DFT results

ZrMoWO8 (space group P3m1) by rev-vdW-DF2 (remark: doubtful: the cell and its end members may not have kept one structure) => energy of mixing from ZrMo2O8 and ZrW2O8 in the P-3m1 structure 0.264 meV/atom